formula	space group	system	method	density of states within about 0.4 eV of the Fermi level [states/eV per atom]
Ga$_{3}$Bi	P4mm	antimony dopant on a bismuth site, 1-in-8 replacement	HISS	0.393